pristine TiN(100), tricarbonyl(trimethylenemethane)ruthenium adsorbed on a full inhibitor layer of acetic acid (bound by AcOH → C2H3O2* + ½ H2; 5.6 per nm²), 1.78 nm² cell, gas at 10 Pa by transition-state theory on rev-vdW-DF2//r²SCAN+rVV10 (remark: not checked against measurements; with estimated vibrations) => log10 of the equilibrium fractional coverage of the molecular (non-dissociated) precursor state at 250 °C, ignoring its reactions -10.7
amorphous In-Ga-Zn oxide (In:Ga:Zn = 3:1:2), O atom (bonded to 4 In; 2.98 Å from the defect) at interstitial H (charge -1; as a hydroxyl; nearest metals In at 2.3 Å, In at 2.4 Å, In at 2.4 Å, In at 2.8 Å and In at 2.9 Å) by HSE06 on r²SCAN geometries (remark: such values missed their lab check; a learned potential made the glass; it may ionize in a larger cell; metals trap two of the electrons, and in HSE06 such forms are almost never as stable as charge +1) => ¹⁷O NMR quadrupolar coupling parameter C_Q 2.03 MHz
diamond cubic Si in Fd-3m, Ti on Si's site, charge -1, spin 1/2, about D2d symmetry, nucleus: Si with 4 Si at 2.35 to 2.36 Å, 5.95 Å from the atom with the most spin, mean of 4 alike by r²SCAN on HSE06 geometries (remark: sensitive to the k-mesh; the isotropic part lacks core polarization) => isotropic part of the ²⁹Si hyperfine tensor 1.58 MHz, silicon-29 dipolar hyperfine coupling constant (A∥ − A_iso)/2 0.20 MHz
bare CoSi2(111), ending in a Si-Co-Si trilayer, surface Si atom (bonded to 4 Co and 2 Si, and to O of the adsorbate; 3.1 Å below the adsorbate-free surface's top heavy atom) beside reacted O3 (split into 2 × O (on Si) and O (on Co and Si)), coverage 0.91 per nm² by r²SCAN on r²SCAN+rVV10 geometries (remark: other products may be lower) => ground-state QTAIM charge of Si 1.11 e, Bader atomic charge q(Si) in the core-hole final state, hole charge counted 0.19 e
Li + Cu system (two neutral atoms in free space), lowest electronic state found, head-on collision, by centre-of-mass energy by scalar-relativistic CCSD(T) (remark: not checked against measurements) => minimum internuclear distance at a collision energy of 1 eV 1.441 Å, minimum internuclear distance at a collision energy of 3 eV 1.300 Å, minimum internuclear distance at a collision energy of 10 eV 1.065 Å, minimum internuclear distance at a collision energy of 30 eV 0.844 Å, minimum internuclear distance at a collision energy of 100 eV 0.618 Å, minimum internuclear distance at a collision energy of 300 eV 0.423 Å
clean (111) surface of rhodium, Ta atom (bonded to 5 F, and to Rh of the surface) of intact adsorbed TaF5, coverage 1.01 per nm² by PBEsol ΔSCF on r²SCAN+rVV10 geometries (remark: not checked against measurements; less sure for a transition metal in a compound) => tantalum 4f7/2 core-electron binding energy shift (ΔCEBE) from Ta bonded to 5 F in gaseous TaF5, after addition of the work function of the surface without adsorbate -4.44 eV
AlMe2Cl adsorbed on a free monolayer of MoS2, with one top S in 16 missing, coverage 0.72 per nm², intact by RPBE-D3//r²SCAN+rVV10 (remark: not checked against measurements; counts from the monomer, though the vapour can be largely dimers) => adsorption energy (negative if bound) -0.75 eV
monolayer H-WTe2 on a polar monolayer of α-In2Se3, 2×2 on √3×√3 cells, rotated by 30°, the polar layer strained to fit, as the polar layer's dipole switches from away from H-WTe2 to toward it by r²SCAN+rVV10 (remark: not checked against measurements; rough, as the gap is nearly or fully closed) => ΔE per unit area 1.59 meV/Å^2, change in the electrostatic potential step ΔV (vacuum above minus vacuum below) 2.205 V, change in the conduction band offset (H-WTe2's edge minus the polar layer's) -0.891 eV, change in the mean electrostatic potential at H-WTe2's atoms relative to the polar layer's 0.924 V
a-SiO2 functionalized with OH at 4.1 groups/nm², Zr atom (bonded to 4 Cl, and to 2 O of the surface) of intact adsorbed ZrCl4, coverage 0.69 per nm² by r²SCAN on r²SCAN+rVV10 geometries (remark: one small patch, and a learned potential made the glass; the surface is metastable, as it has a lower form) => ground-state QTAIM charge of Zr 2.44 e, Bader atomic charge q(Zr) in the core-hole final state, hole charge counted 2.39 e, Bader electrons gained by the adsorbate upon core-hole creation (overestimates the charge transfer) 0.17
amorphous In-Ga-Zn oxide (In:Ga:Zn = 5:1:3), O atom (of a hydroxyl; neighbours In at 2.20 Å (which has 6 O), In at 2.29 Å (5 O); H at 0.982 Å; 0.98 Å from the defect) at interstitial H (charge -1; as a hydroxyl; nearest metals In at 2.5 Å, In at 2.6 Å, In at 2.6 Å, In at 2.7 Å and Zn at 3.4 Å) by r2SCAN (remark: such values missed their lab check; a learned potential made the glass; it may ionize in a larger cell; metals trap two of the electrons, and in HSE06 such forms are almost never as stable as charge +1; includes a lasting rearrangement of the glass; the sign means little, as η is near 1) => ¹⁷O NMR quadrupolar coupling parameter C_Q 5.91 MHz, EFG tensor asymmetry 0.82
third intermediate in the aqueous cleavage of the Ti-O bond of Ti(OH)3-OTi(OH)3 (a cluster model of TiO2) by two HF, 3 further explicit waters, etchant at 1 mol/L, its parts already together, a path on which the metal first binds the new group; at this point: with the bond whole and a new group other than water on the metal by B3LYP-D4/C-PCM => distance between the central Ti and the leaving O 1.779 Å
beta-trisilicon tetranitride, silicon-site zirconium, charge -1, spin 1/2, about Cs symmetry, nucleus: Zr with 5 N at 2.02 to 2.70 Å, part of the defect and with the most spin by PBEsol on HSE06 geometries (remark: hardly checked against measurements for such a metal; the orbital term is left out, and may be large; the isotropic part lacks core polarization) => ⁹¹Zr anisotropic hyperfine coupling constant b (A∥ = a + 2b) -18.1 MHz
distorted cubic TaN(100) without adsorbates, O atom (bonded to H and C, and to Ta of the surface) of intact adsorbed MeOH, coverage 0.65 per nm² by r²SCAN ΔSCF on r²SCAN+rVV10 geometries (remark: not checked against measurements; the thin slab distorts; the surface is metastable, as it has a lower form; the slab is probably too thin, so it may be 0.4 eV off) => core-level O 1s binding-energy shift (relative to O bonded to H and C in gaseous MeOH, after adding the adsorbate-free surface's work function) -1.20 eV, initial-state part of the O 1s shift (relative to O bonded to H and C in gaseous MeOH, after adding the adsorbate-free surface's work function) 2.00 eV, final-state (screening) part of the O 1s shift (relative to O bonded to H and C in gaseous MeOH, after adding the adsorbate-free surface's work function) -3.20 eV
bond scission of adsorbed CoI2 that gives CoI* and I* on cobalt (0001) by r²SCAN+rVV10//rev-vdW-DF2 (remark: the same calculation in rev-vdW-DF2 missed its lab check; no saddle was found on the path) => energy barrier of the proposed pathway from the adsorbed reactant 0.30 eV
anatase TiO2 with 2 Al for Ti and 1 O vacancy in 8 formula units, lowest arrangement found, stress-free, space group P-1, the ideal anatase cell's axes a ≤ b by PBEsol (remark: the same calculation in PBEsol on the r2SCAN+rVV10 structure missed its lab check; the anatase cell is partly reconstructed; a lower form of the anatase cell exists) => ε_∞,aa 5.44, high-frequency dielectric constant along b 5.45, optical dielectric constant along the c axis 5.52
TaC (tantalum monocarbide) in Fm-3m, tantalum-site cobalt, rich limits set by the pure elements or spontaneous vacancies, ignoring other compounds by optB86b-vdW on r²SCAN geometries (remark: not checked against measurements) => defect formation energy of dissolved Co, Ta-rich chemical potentials, bulk Co reference 2.68 eV, defect formation energy of dissolved Co, C-rich chemical potentials, bulk Co reference 2.08 eV